DFT results

Within HSE06-D3(BJ)//r2SCAN+rVV10, H2 adsorbed on methylated amorphous SiO2 (a model of SiOCH), with 2.8 Si-CH3 and 1.4 OH per nm², carrying the product of O-H* + Ru(tmm)(CO)3 → O-Ru(CO)3(tmm·H)* (1.45 nm² cell) (remark: not checked against measurements; one patch of a glass that a learned potential made; the precursor's own reaction is doubtful; the slab may have a lower form) is found to have an adsorption energy for molecular (undissociated) adsorption, negative if favourable of -0.08 eV.
Within optB88-vdW//r2SCAN+rVV10, tricarbonyl(trimethylenemethane)ruthenium adsorbed on a full inhibitor layer of methanesulfonic acid (bound by MeSO3H → CH3SO3* + ½ H2; 5.7 per nm²) on clean (0001) surface of ruthenium (slab cell with a surface area of 1.57 nm²) (remark: not checked against measurements) is found to have an adsorption energy for molecular (undissociated) adsorption, negative if favourable of -0.52 eV.
Within r2SCAN+rVV10, HfCl4 adsorbed on a full inhibitor layer of hexafluoroacetylacetone (enol) (bound by Hhfac → C5HO2F6* + ½ H2; 2.0 per nm²), less one molecule per cell, on bare W(110) (1.48 nm² cell) (remark: not checked against measurements) is found to have an adsorption energy for molecular (undissociated) adsorption, negative if favourable of -2.49 eV.
H2 adsorbed on amorphous Si3N4 with 4.3 NH2 and 4.3 NH per nm², carrying the product of Mo(C6H6)2 → Mo(C6H6)* + C6H6 (slab cell with a surface area of 1.16 nm²) was studied in r2SCAN+rVV10 (remark: not checked against measurements; includes a rearrangement of the surface; one patch of a glass that a learned potential made; the adsorbed molecule has a nearly broken bond; the precursor's own reaction is doubtful; the slab has a lower form), where its adsorption energy for molecular (undissociated) adsorption, negative if favourable equals -0.18 eV.
Within optB88-vdW//r2SCAN+rVV10, tricarbonyl(trimethylenemethane)ruthenium adsorbed on a full inhibitor layer of (dimethylamino)trimethylsilane (bound by SiMe3(NMe2) → SiC5H14N* + ½ H2; 2.0 per nm²) on clean (110) surface of molybdenum (slab cell with a surface area of 1.54 nm²) (remark: not checked against measurements; it binds more strongly between the inhibitors; its electronic state is in doubt) is found to have an adsorption energy for molecular (undissociated) adsorption, negative if favourable of -0.41 eV.